Computed values

With r2SCAN with HSE06 band edges, we obtain for As at the S position (As(S)) in BaRh2Ge4S6 in Pbca, orthorhombic (8c position, (x, y, z) = (0.13, 0.22, 0.88), growth chemical potentials minimizing the defect's E_form) a formation energy with Fermi level at valence band top (charge -1) of 1.70 eV.

With r2SCAN with HSE06 band edges, we obtain for Si at the P position (Si(P)) in CaIn2P2 in P6_3/mmc, hexagonal (growth conditions most conducive to defect formation) a formation energy with Fermi level at valence band top (charge 0) of 0.85 eV and a formation energy with Fermi level at valence band top (charge -1) of 0.86 eV.